Simulation summary

Q: What does r2SCAN give for Ta5Ge3 (I4/mcm, tetragonal)?
A: The cell volume per atom is 16.5 Å³/atom.